## hydroxylated monoclinic HfO2(-111) surface with terminal and bridging OH densities of 2.3 and 2.3 nm⁻², respectively, reaction O-GaEt2* + H2O → O-GaEt(OH)* + C2H6 (co-reactant's ligand exchange; following O-H* + GaEt3 → O-GaEt2* + C2H6; the grafted Ga is bonded to one O and one OH of the surface), 1.31 nm² supercell
r2SCAN+rVV10 results
remark: not checked against measurements
adsorption energy of the reactant before it reacts (negative values mean binding): -1.44 eV
energy of the separated products relative to the separated reactants: -1.64 eV
pre-desorption reaction energy, from separated reactants to adsorbed products: -2.02 eV
desorption energy of the volatile product: 0.38 eV

## MoP (P-6m2, #187), Os diffusion via vacancies, on the P sublattice, in a pair with one P vacancy
PBEsol on r2SCAN geometries results
remark: not checked against measurements; an upper bound; activation energies built on it missed their lab check
barrier to migration parallel to the (001) plane: 2.27 eV
upper bound on the migration barrier for three-dimensional diffusion: 3.63 eV
highest saddle-point energy for solute jumps, relative to the most stable solute–vacancy pair: 1.92 eV

## bare a-Al2O3 surface, surface Al atom (bonded to 2 O, and to F and C of the adsorbate; 0.1 Å above the adsorbate-free surface's top heavy atom) beside reacted CF2 (split into CF (on Al and O) and F (on Al)), surface concentration Γ = 0.90 nm⁻²
r2SCAN ΔSCF on r2SCAN+rVV10 geometries results
remark: its lab check passed, but had no case like this; one small patch, and a learned potential made the glass; other products may be lower
Al 2p3/2 chemical shift referenced to the substrate's own Al 2p3/2 line: -0.52 eV
initial-state term of ΔEB(Al 2p3/2) relative to the substrate line: -0.98 eV
final-state contribution to the Al 2p3/2 core-level shift relative to the substrate peak: 0.46 eV

## α-quartz SiO2(0001) with 9.7 geminal silanols per nm², band of the symmetric Si-O stretch of OH bonded to Si (2 modes per cell) at the reacting site before the step O-H* + HfCl4 → O-HfCl3* + HCl, 1.4 nm² surface cell
PBEsol results
remark: not checked against measurements; less sure, as it couples to atoms that were held; rough, from few k-points
sum of the two in-plane components of the infrared intensity per cell: 170 km/mol

## Hf0.5Zr0.5O2/SiO2 on Si(001), O atom (bonded to 1 Si at 1.63 Å and 1 Hf at 1.97 Å with an angle of 142°; 0.8 Å from the defect's centre; 0.8 Å into the amorphous SiO2 from the SiO2/Hf0.5Zr0.5O2 interface nearest the channel's lower face) at an O vacancy (charge 0; 0.8 Å into the amorphous SiO2 from the SiO2/Hf0.5Zr0.5O2 interface nearest the channel's lower face) in a stack
HSE06 results
remark: one small model of the interface; atoms move off their sites
IAO partial charge on O in the ground state: -0.85 e

## amorphous-phase Ga2O3, Ga atom (bonded to 4 O; 3.45 Å from the defect) at an O vacancy holding two H (charge 0; as two H on metals; the missing O was bonded to 3 Ga; nearest metals Ga at 1.7 Å, Ga at 2.1 Å, Ga at 2.9 Å, Ga at 3.2 Å and Ga at 3.5 Å)
r2SCAN results
remark: such values missed their lab check; a learned potential made the glass
⁷¹Ga C_Q: 20.4 MHz
electric-field-gradient (EFG) asymmetry η: 0.86

## 4H-SiC, C-site B paired with Si-site B, 4H polytype, charge -1, Cs symmetry, local vibrational mode: the only one, mainly a stretch of C-B, in a phonon gap
r2SCAN results
remark: its lab check passed, but had no case like this
harmonic vibrational frequency: 718 cm⁻¹
harmonic LVM frequency ω with ¹³C instead of ¹²C at one C neighbor 1.70 Å from the defect B atom: 703 cm⁻¹

## Si-C bond breaking by acid hydrolysis (H3O⁺, aqueous) in the Si(OH)3-CH3 cluster model of a low-dielectric-constant organosilicate, 1 M etchant, no further explicit water, direct path not via an adduct
r2SCAN-D4/SMD//B3LYP-D4 results
remark: this method missed its lab check; a structure keeps a stray imaginary mode; with so few waters the separated reactants lie too high, so the etchant seems too reactive
Gibbs energy change ΔG for forming the prereaction complex from the separated reactants at 25 °C: -11.9 kJ mol⁻¹

## interstitial O near the interface of amorphous ZrO2 on amorphous Al2O3, 5.5 Å into the amorphous Al2O3 from interface 1, bonded to 2 Al + 1 O at charge 0, bonded to 4 Al at charge -2
HSE06 results
remark: one site in one model
spin-only total magnetic moment of the supercell, charge state 0: 0.00 μ_B
nearest-neighbour distance of the O atom (O–O), q = 0: 1.428 Å
atomic charge of O in the intrinsic atomic orbital basis, charge state 0: -0.43 e

## complexation of [V(H2O)6]³⁺ by C6H5O7³⁻ in aqueous solution, forming neutral [V(C6H5O7)(H2O)3] and releasing 3 H2O, ligand, in any protonation state: citrate
ωB97M-V/SMD//B3LYP-D4 with no outer waters results
remark: this method missed its lab check; the method's mean absolute error on like measurements is 9.3 log units
binding constant expressed as log10 K at 25 °C: 38.1
ΔG° of reaction at 25 °C: -217.5 kJ mol⁻¹

## m-ZrO2, Zr-site La paired with Zr-site Ti, charge 0, spin 1/2, about C1 symmetry, nucleus: O with 1 O at 2.16 Å and 3 Zr at 2.16 to 2.20 Å, with the most spin
HSE06 results
remark: a lower, rearranged state exists
isotropic hyperfine interaction with the oxygen-17 nucleus: -64.0 MHz
anisotropic ¹⁷O hyperfine coupling constant b (A∥ = a + 2b): -101 MHz
nuclear quadrupole coupling constant of ¹⁷O: -9.74 MHz
EFG asymmetry (Vxx − Vyy)/Vzz: 0.11
net unpaired spin inside the atomic Voronoi polyhedron: 0.633 electrons
s-orbital spin population in the atom's PAW sphere: 0.012 electrons

## O vacancy occupied by a single H atom in amorphous In-Ga-Zn-O (In:Ga:Zn = 10:1:1), mean of the values at the individual sites
r2SCAN + transition-state theory results
remark: a learned potential made the glass; not checked against measurements; in r2SCAN it would probably ionise first at some sites
log10 of the jump rate in Hz at 400 °C, lowest-barrier H hop between metal neighbours, charge state +1: 1.4